DFT results

WC gives AlFe$_{4}$Hf in #216 a DOS within ~0.4 eV of E$_{F}$ of 0.812 states/eV per atom, an electron spin polarization in an energy window around E$_{F}$ of -0.24 % and a max. atomic spin moment m$_{s}$ of 1.560 μB. DFT-HSE06 predicts that PbSnRu2O6 in R3 has a DOS within ~0.4 eV of E$_{F}$ of 0.149 states/eV per atom, an electron spin polarization in an energy window around E$_{F}$ of -98.28 % and a max. atomic spin moment m$_{s}$ of 0.959 μB. r2SCAN+rVV10 predicts that a Ta atom occupying a Ge lattice site in GeBi$_{2}$Te$_{4}$ in #166 (site fraction 1/4) has a unit-cell edge length a of 4.332 Å, a c-axis length of 41.81 Å, a mean distance between the dopant and its 6 nearest neighbours of 2.872 Å and an atomic volume change ΔΩ/Ω$_{0}$ of -0.532 %. SG4 gives a Pd atom occupying a Cu lattice site (site 3 of 3) in Cu$_{2}$C$_{3}$S$_{3}$ in #2 (site fraction 1/8) (remark: doubtful: it includes the strain energy of another functional's geometry) a ΔE$_{sub}$ of 0.0 eV. r2SCAN+D3(BJ) predicts that Nb$_{2}$TaO$_{6}$ (001) in #136 (13.1 Å thick film) has a DOS within ~0.2 eV of E$_{F}$ of 0.365 states/eV per atom. N12 predicts that a sheet of ordered Sn$_{0.5}$Ge$_{0.5}$Bi$_{2}$Te$_{4}$ has an ionization potential of 4.6 eV. DFT-r2SCAN predicts that a neutral Ga vacancy in Ga$_{2}$AgSe$_{4}$ in #111 (periodic cell with 28 atoms) has a mean radial shift ⟨Δr⟩ of the defect's first neighbours (negative if inward) of -0.002 Å and a maximum change in position of a host atom of 0.417 Å. rVV10 predicts that the (110) surface of Hf3Cu in P4/mmm (4.4 Å film) (remark: doubtful: it includes the strain energy of another functional's geometry) has a surface energy of 1.8 J m⁻². r2SCAN+D3(BJ) gives a sheet of SrI2 in R-3m (1 layer) a calculated E$_{g}$ of 4.8 eV. DFT-PBEsol gives Ag$_{3}$Au$_{2}$Mg$_{2}$ (001) in #12 (12.9 Å thick film) a WF of 4.2 eV. HISS+SOC gives the (010) surface of Y2IrNi in P21/m (4.1 Å film) a calculated E$_{g}$ of 0.0 eV. DFT-HSE06 gives Al$_{2}$MgSe$_{2}$Te$_{2}$ in #5 an average volume per atom of 29 A^3/atom. DFT (LDA) gives a Ga atom occupying a Sn lattice site in Sn$_{2}$Ta in #140 (site fraction 1/16) a DOS within ~0.4 eV of E$_{F}$ of 0.527 states/eV per atom. Stillinger-Weber (force field) gives Hg$_{2}$CdSTe$_{2}$ in #36 an incompressibility of 48 GPa. r2SCAN+rVV10 predicts that MgZnO2 in P4/nmm has a formation energy per atom of -2.3 eV per atom. DFT-r2SCAN predicts that a neutral Br-on-P antisite in Zn2PBr in I-42d (32-atom cell) has a calculated widest gap in the density of states around E$_{F}$ of 2.014 eV and a calculated energy gap between occupied and unoccupied states of 0.000 eV. DFT-r2SCAN predicts that a Cr atom occupying a Si lattice site in Ni$_{3}$Si in #221 (site fraction 1/8) (remark: doubtful) has a ΔE$_{sub}$ of 2.2 eV. DFT (LDA) predicts that ordered Ba$_{0.5}$Sr$_{2.5}$SnTe$_{4}$ in #38 (remark: doubtful: it includes the strain energy of another functional's geometry) has an energy of mixing ΔE$_{mix}$ (reference states: Ba$_{3}$SnTe$_{4}$ and Sr$_{3}$SnTe$_{4}$, both in space group Pmm2) of 7.138 meV/atom. PBEsol0 predicts that HgLi$_{2}$Br$_{4}$ in #82 has an incompressibility of 13 GPa. DFT-PBEsol gives Ni substituting for Ti in ramsdellite TiO2 in Pnma (1 in 8) a calculated widest gap in the density of states around E$_{F}$ of 1.097 eV and a calculated energy gap between occupied and unoccupied states of 1.097 eV. In the lab, undoped TiO2 (phase not stated) shows a band gap of 3.2 eV (bulk). DFT-HSE06 predicts that InTaO3 in C2/m (remark: doubtful: it includes the strain energy of another functional's geometry) has a formation energy per atom of -2.3 eV per atom. DFT-HSE06 predicts that neutral Vac_F (next to 2 Mg) in Na2MgAlF7 in Imma (44-atom supercell) has a mean radial shift ⟨Δr⟩ of the defect's first neighbours (negative if inward) of -0.010 Å and a maximum change in position of a host atom of 0.191 Å. TM predicts that ZrYN$_{2}$ (110) in #123 (9.4 Å thick film) (remark: doubtful: it includes the strain energy of another functional's geometry) has a surface energy of 1.4 J m⁻². DD-r2SCANH gives an As atom occupying a Sb lattice site in NaKRbSb in #164 (site fraction 1/8) a calculated widest gap in the density of states around E$_{F}$ of 1.350 eV and a calculated energy gap between occupied and unoccupied states of 1.350 eV.